With rigid-ion Morse (force field), we obtain for ordered Sr0.5Ca0.5O in R-3m (-1% isotropic strain within the (0001) plane) a volume of 15.0 Å^3/atom.